Computed values

LDA gives AbC BaC-stacked HfSSe on HfS₂, with HfSSe ordered S-Hf-Se from the bottom (atomic planes listed from the bottom, A/B/C for anions, layers strained to share one in-plane unit cell) (remark: not checked against measurements) an energy relative to AbC AcB stacking of -2.15 meV per unit cell, an interlayer spacing between the facing atomic planes of 2.893 Å, an electrostatic potential step (vacuum above minus below) of -80.5 mV, an interlayer shear mode of rigid layers of 12.6 cm-1 and an interlayer breathing mode of rigid layers of 31.4 cm-1. HSE06-D3(BJ) on r2SCAN+rVV10 geometries gives an antiparallel MgBr₂/ZrSe₂ heterobilayer (MgBr₂ on top) in AbC CbA stacking (atomic planes listed from the bottom, A/B/C for anions, layers strained to share one in-plane unit cell) (remark: not checked against measurements; sensitive to the layer spacing, which this method didn't relax) an energy relative to AbC AcB stacking of 92.74 meV per unit cell. HSE06-D3(BJ) on r2SCAN+rVV10 geometries gives a bilayer of BiTeBr (Te-Bi-Br from the bottom) in AbC BaC stacking (stacking sequence read from the bottom up, capital letters denote anions) (remark: not checked against measurements; sensitive to the layer spacing, which this method didn't relax) an energy relative to AbC AcB stacking of -7.00 meV per unit cell. optB86b-vdW predicts that a bilayer of SnSSe (S-Sn-Se from the bottom) in AbC BaC stacking (stacking sequence read from the bottom up, capital letters denote anions) (remark: not checked against measurements; sensitive to the choice of valence shells) has an energy relative to AbC AcB stacking of -10.06 meV per unit cell and an interlayer spacing between the facing atomic planes of 2.895 Å. r2SCAN+rVV10 gives a ZrSSe-on-SnS₂ heterobilayer at a fractional upper-layer shift of 5/6 of the long unit-cell diagonal from the AbC CbA registry, ZrSSe ordered Se-Zr-S bottom to top (ABC notation read from the bottom, anion planes capitalized, common strained lattice, AbC AcB reached at 1/3) (remark: not checked against measurements) an energy relative to AbC AcB stacking of 39.25 meV per unit cell, an interlayer spacing between the facing atomic planes of 3.457 Å and an electrostatic potential step (vacuum above minus below) of -24.0 mV. rev-vdW-DF2 gives a bilayer of HfSSe (S-Hf-Se from the bottom) in AbC CbA stacking (stacking sequence read from the bottom up, capital letters denote anions) (remark: not checked against measurements; sensitive to the choice of valence shells) an energy relative to AbC AcB stacking of 60.32 meV per unit cell and an interlayer spacing between the facing atomic planes of 3.566 Å. HSE06-D3(BJ) on r2SCAN+rVV10 geometries predicts that a bilayer of HfSSe (Se-Hf-S from the bottom) on SnS2 in AbC BaC stacking (sites lettered from the bottom, anions in capitals, strained to a common lattice) (remark: not checked against measurements; sensitive to the layer spacing, which this method didn't relax) has an energy relative to AbC AcB stacking of -12.04 meV per unit cell. r2SCAN+rVV10 predicts that a bilayer of BiTeCl (Te-Bi-Cl from the bottom) in AbC CbA stacking (stacking sequence read from the bottom up, capital letters denote anions) (remark: not checked against measurements) has an energy relative to AbC AcB stacking of 81.86 meV per unit cell, an interlayer spacing between the facing atomic planes of 3.887 Å and an electrostatic potential step (vacuum above minus below) of -1966.8 mV. HSE06-D3(BJ) on r2SCAN+rVV10 geometries gives AbC BaC-stacked SnSSe on HfSe₂, with SnSSe ordered S-Sn-Se from the bottom (atomic planes listed from the bottom, A/B/C for anions, layers strained to share one in-plane unit cell) (remark: not checked against measurements; sensitive to the layer spacing, which this method didn't relax) an energy relative to AbC AcB stacking of 10.93 meV per unit cell. HSE06-D3(BJ) on r2SCAN+rVV10 geometries predicts that a bilayer of PtSSe (Se-Pt-S from the bottom) on PtSSe (S-Pt-Se from the bottom) midway between AbC AcB and AbC BaC stacking (stacking sequence read from the bottom up, capital letters denote anions) (remark: not checked against measurements; sensitive to the layer spacing, which this method didn't relax) has an energy relative to AbC AcB stacking of 38.78 meV per unit cell. HSE06-D3(BJ) on r2SCAN+rVV10 geometries predicts that AbC BaC-stacked PtSSe on PtS₂, with PtSSe ordered S-Pt-Se from the bottom (atomic planes listed from the bottom, A/B/C for anions, layers strained to share one in-plane unit cell) (remark: not checked against measurements; sensitive to the layer spacing, which this method didn't relax) has an energy relative to AbC AcB stacking of 2.70 meV per unit cell.